First-principles data

Nb3Si2 (P4/mbm), As substituting for Si, 1 in 12
functional: DFT (PBEsol)
density of states within about 0.4 eV of the Fermi energy: 0.609 states/eV per atom

Sc2IrCu (Fm-3m, no. 225), neutral Cu vacancy (V_Cu), cell size N_atoms = 32
functional: DFT (r2SCAN)
density of states within about 0.4 eV of the Fermi energy: 0.567 states/eV per atom

Ta5Al3 (Cmmm, no. 65), substitutional Nb impurity at the Ta site (Nb_Ta) (site 1 of 3), sublattice concentration 1/20
functional: optB86b-vdW
density of states within about 0.4 eV of the Fermi energy: 0.624 states/eV per atom

RuCu3Al8 (Pm-3m, no. 221), substitutional Pd impurity at the Cu site (Pd_Cu), sublattice concentration 1/6
functional: optB88-vdW
density of states within about 0.4 eV of the Fermi energy: 0.427 states/eV per atom

diamond-cubic Ge (Fd-3m, no. 227)
functional: vdW-DF-cx
density of states within about 0.4 eV of the Fermi energy: 0.061 states/eV per atom

TiNiAg (I4mm, no. 107), substitutional Au impurity at the Ni site (Au_Ni), sublattice concentration 1/9
functional: DFT (r2SCAN)
density of states within about 0.4 eV of the Fermi energy: 0.472 states/eV per atom

KRuO4 (I41/a, no. 88), substitutional Cs impurity at the K site (Cs_K), sublattice concentration 1/4
functional: DFT (PBEsol)
density of states within about 0.4 eV of the Fermi energy: 0.597 states/eV per atom
degree of spin polarisation around EF: 43.84 %
net spin magnetisation per cell: 3.994 μB
maximum atom-resolved spin moment: 0.411 μB

Y2Pt4Al3Ge (P-4m2, no. 115)
functional: hybrid DFT (HSE06)
density of states within about 0.4 eV of the Fermi energy: 0.340 states/eV per atom

MgHfPtPd (F-43m), neutral Pt-on-Mg antisite, 32-atom cell
functional: DFT (r2SCAN)
density of states within about 0.4 eV of the Fermi energy: 0.509 states/eV per atom

AgGa2Se4 (P-42m, no. 111), neutral interstitial O (O_i), cell size N_atoms = 28
functional: hybrid DFT (HSE06)
density of states within about 0.4 eV of the Fermi energy: 0.267 states/eV per atom

BaLaZn2Si2 (P-3m1, no. 164), substitutional Cd impurity at the Zn site (Cd_Zn), sublattice concentration 1/8
functional: vdW-DF2
density of states within about 0.4 eV of the Fermi energy: 0.526 states/eV per atom

Ru2CoCu2Al5 (P4mm, no. 99), neutral Co-on-Cu antisite (Co_Cu) (next to 8 Al, 5 Cu and 1 Ru), cell size N_atoms = 40
functional: DFT (r2SCAN)
density of states within about 0.4 eV of the Fermi energy: 0.423 states/eV per atom
degree of spin polarisation around EF: -7.89 %